When tetragonal (P42/nmc) ZrO2 with Ce on 6.25% of the cation sites, with the dopants filling adjacent cation planes in turn, normal to the polar phase's b axis (stress-free, Zr30Ce2O64 cell) is calculated with r2SCAN+rVV10, the average dynamical charge of Ce, Born (transverse) is 5.40 e, the average dynamical charge of Zr, Born (transverse) is 5.48 e and the average dynamical charge of O, Born (transverse) is -2.74 e.
We ran r2SCAN+rVV10 on polar orthorhombic (Pca21) HfO2 with Ce on 12.5% of the cation sites ((111) film at 0% biaxial strain, one quasi-random Hf28Ce4O64 cell) and found that its average dynamical charge of Ce, Born (transverse) is 5.49 e, its average dynamical charge of Hf, Born (transverse) is 5.27 e and its average dynamical charge of O, Born (transverse) is -2.65 e.
We ran r2SCAN+rVV10 on polar orthorhombic (Pca21) ZrO$_{2}$ with Ce on 12.5% of the cation sites ((111) epitaxial film, -2% biaxial strain, alloy modeled by one Zr$_{28}$Ce$_{4}$O$_{64}$ SQS) and found that its average dynamical charge of Ce, Born (transverse) is 5.59 e, its average dynamical charge of Zr, Born (transverse) is 5.44 e and its average dynamical charge of O, Born (transverse) is -2.73 e.
When the tetragonal P42/nmc phase of HfO$_{2}$ with 6.25% Ce on cation sites, the dopants filling neighbouring cation planes one after another, planes normal to the polar phase's b axis (Hf$_{30}$Ce$_{2}$O$_{64}$ cell at its equilibrium lattice parameters) is calculated with r2SCAN+rVV10, the average dynamical charge of Ce, Born (transverse) is 5.32 e, the average dynamical charge of Hf, Born (transverse) is 5.31 e and the average dynamical charge of O, Born (transverse) is -2.66 e.
When cerium-doped Hf$_{0.5}$Zr$_{0.5}$O$_{2}$, monoclinic P21/c polymorph, 6.25% cation-site doping (film constrained in plane to the (001) net of the polar phase, biaxially strained by -3%, own lowest-energy orientation, alloy modeled by one Hf$_{15}$Zr$_{15}$Ce$_{2}$O$_{64}$ SQS) is calculated with r2SCAN+rVV10, the average dynamical charge of Ce, Born (transverse) is 5.56 e, the average dynamical charge of Hf, Born (transverse) is 5.24 e, the average dynamical charge of Zr, Born (transverse) is 5.30 e and the average dynamical charge of O, Born (transverse) is -2.64 e.
We ran r2SCAN+rVV10 on polar orthorhombic (Pca21) Hf$_{0.5}$Zr$_{0.5}$O$_{2}$ with Ce on 9.38% of the cation sites (fully relaxed, single Zr$_{15}$Hf$_{14}$Ce$_{3}$O$_{64}$ SQS) and found that its average dynamical charge of Ce, Born (transverse) is 5.51 e, its average dynamical charge of Hf, Born (transverse) is 5.29 e, its average dynamical charge of Zr, Born (transverse) is 5.38 e and its average dynamical charge of O, Born (transverse) is -2.68 e.